We ran DFT-PBEsol on tetragonal CrFeCuIn (P4mm, no. 99) (external pressure of 4 GPa) (remark: not the ground state) and found that its average volume per atom is 13.6 Å³ per atom.
When trigonal Ga₄TeSe₃ (P3m1, no. 156) is calculated with PET-OMat-S+D3(BJ) (machine-learned potential), the average volume per atom is 25.8 Å³ per atom.